Calculated properties

DFT (PBE) gives CsPt2Ge in R-3m a total magnetic moment per atom of 0.0 μ_B/atom.